Calculated properties

r2SCAN+rVV10 predicts that Na2MgSiS4 (C2/c) has a bulk modulus B of 34 GPa.